- BrClP<sub>2</sub>Zn<sub>4</sub> in #82: hybrid DFT (HSE06) theoretical band gap E<sub>g</sub> 2.9 eV